DFT results

ThNI (space group P4/nmm, No. 129) by r2SCAN, of the electrons alone, at long wavelengths => optical anisotropy Δn 0.276, optical index n 2.363